{"formula": "FeMn5", "sg": "Cmmm", "xc": "r²SCAN", "elongation of the equilibrium crystal habit": 1.05, "equilibrium crystal shape (ECS) flatness": 1.02, "weighted surface energy γ̄ (Wulff shape) [J/m^2]": 1.93, "formation energy of a 5 nm nanoparticle [eV per atom]": 0.239}
{"formula": "Ta10K9O30", "sg": "P-1", "xc": "r²SCAN", "E_form [eV per atom]": -2.89}
{"formula": "Y2MnFeO6", "sg": "P21/c", "case": "neutral Mn vacancy", "xc": "r²SCAN+U", "ΔM_tot per vacancy [Bohr magnetons]": 3}
{"formula": "Zn3Au4Ca2", "sg": "Cmce", "xc": "r²SCAN", "E_form [eV per atom]": -0.58}
{"formula": "BePu2Si3", "sg": "Fmmm", "xc": "r²SCAN", "bulk modulus B [GPa]": 94}
{"formula": "CuY3O6", "sg": "P-1", "xc": "r²SCAN", "crystal density [g cm⁻³]": 5.50, "energy above the convex hull of competing phases [meV/atom]": 20, "cohesion energy [eV per atom]": 6.40}
{"formula": "PtGd(210)", "sg": "Pnma", "xc": "r²SCAN+rVV10", "surface energy γ [J/m^2]": 1.30}
{"formula": "Cu2LiO2", "sg": "Pnma", "xc": "r²SCAN", "crystal density [g cm⁻³]": 5.51, "energy above the convex hull of competing phases [meV/atom]": -15, "cohesion energy [eV per atom]": 4.11}